Simulation summary

2H-MoS2 (space group P63/mmc) doped with 2.3×10²¹ cm⁻³ vanadium occupying 12.5% of the molybdenum sites (bulk layered crystal, periodic array of neutral dopants, at the undoped r2SCAN+rVV10 lattice, no spin-orbit coupling) was studied in LAK on r²SCAN+rVV10 geometries (remark: the same calculation in HSE06 missed its lab check), where its optical hole mass with EF shifted rigidly in the undoped host bands to give the same hole count equals 0.968 mₑ and its rigid-band unscreened plasma energy of the pristine host at equal hole density equals 1.81 eV.